Calculated properties

With r2SCAN, we obtain for an In atom (neighbours O at 2.08, 2.08, 2.15 and 2.20 Å; H at 1.82 Å; nearest metal In at 3.17 Å; 1.82 Å from the defect) at interstitial H (charge -1; as H on metal; nearest metals In at 1.8 Å, Ga at 2.7 Å, Zn at 2.9 Å, Ga at 2.9 Å and In at 2.9 Å) in InGaZnO₄ (amorphous, quench rate = 3 K/ps) (remark: such values missed their lab check, which had only other elements; a learned potential made the glass; usually not the lowest form at this charge; includes a lasting rearrangement of the glass) a quadrupole coupling constant C_Q of ¹¹⁵In of 223 MHz and an electric field gradient asymmetry parameter of 0.85. Calculations on the band of the Si-O stretch of OH bonded to Si (mixed with the motion of the slab's own bonds; one mode per cell) at the reacting site after the step Mo(CO)6 → Mo(CO)5* + CO on α-cristobalite SiO₂(101) with a single-silanol density of 4.9 nm⁻² (1.6 nm² surface cell) with rev-vdW-DF2 (remark: the product may have lower forms) yield a bond length averaged over the stretching bonds of 1.632 Å.